Simulation summary

formula	case	method	remark	apparent activation energy relative to the separated reactants [eV]	energy barrier with respect to the adsorbed state [eV]
amorphous SiO2 with 4.1 OH per 100 Å² of surface	reaction O-[C3H9Si]* + HfCp2Me2 → O-Hf(C5H5)2Me* + [C3H9Si]Me (HfCp2Me2 = bis(cyclopentadienyl)dimethylhafnium) at a full inhibitor layer of (dimethylamino)trimethylsilane (bound by SiMe3(NMe2) + H* → SiC3H9* + C2H7N; 2.8 per nm²), surface cell area 1.45 nm²	HSE06-D3(BJ)//r2SCAN+rVV10	not checked against measurements; a higher saddle may lie on the way; from a constrained structure, not a true saddle; one patch of a glass that a learned potential made; the slab has a lower form	2.49	3.14